## ordered NiTe0.5Se1.5 in No. 166
rev-vdW-DF2 results
formation energy per atom: -0.2 eV/atom

## CdAl4As2P2S in Pm, +0.75% biaxial strain in the (001) plane
r²SCAN results
theoretical VBM–CBM gap: 1.8 eV

## HfTi3C2N2 in Pmmm
GFN1-xTB (tight binding) results
bulk elastic modulus: 216 GPa

## Hf3In in No. 194
r²SCAN results
atomic volume: 22 Å^3/atom